| Crystal | Space group | System | Functional | Remark | Electron affinity [eV] |
|---|---|---|---|---|---|
| RbKMgH4 (100) surface | I4mm | film 6.1 angstroms in thickness | sX-LDA | - | 1.23 |
| ThPo2Br2 (001) surface | C2/m | film 6.7 angstroms in thickness | HSEsol | doubtful: this k-mesh is coarse for a metal | 4.07 |
| GaAl3BAs5 | Imm2 | (100) surface, 7.7 Å film | DFT (r2SCAN) | - | 4.42 |
| LiAlP2S6 | - | Pb(P) defect in a sheet, site fraction 1/8 | optB88-vdW | - | 6.00 |
| LaTaO4 (lanthanum tantalate) | I4_1/a | (001) slab, film 11.5 angstroms in thickness | DFT-PBEsol | - | 2.67 |
| CdBiS2Cl | C2/m | (010) surface, 7.9 Å film | DFT (r2SCAN) | - | 4.02 |
| ordered Cd0.8Hg0.2S (100) surface | Imm2 | film 8.3 angstroms in thickness | WC | - | 4.23 |
| PdSeICl | P-1 | sheet, 2 layers | hybrid DFT (HSE06) | doubtful: the cells may differ in a second way, such as a distortion that only some of them made, so their differences needn't come from the stated change | 4.56 |
| LuScS2Br2 | - | Se(Br) defect (next to 2 Lu) in a sheet, site fraction 1/12 | DFT-PBEsol | - | 6.28 |
| Na2InGaSe4 (100) surface | I-4 | film 10.1 angstroms in thickness | HSEsol | - | 3.56 |
| ordered Cs0.2Rb0.8I (001) surface | Immm | film 13.0 angstroms in thickness | optB88-vdW | - | 2.08 |
| ordered Cd0.5Zn0.5S (100) surface | P-4m2 | film 13.8 angstroms in thickness | DFT-PBEsol | - | 4.26 |